Calculated properties

chalcopyrite CdGeP2 in I-42d, Cd vacancy by r2SCAN with HSE06 band edges -> unpaired electrons (charge +2) 0.00, unpaired electrons (charge +1) 1, unpaired electrons (charge 0) 0.00, unpaired electrons (charge -2) 0.00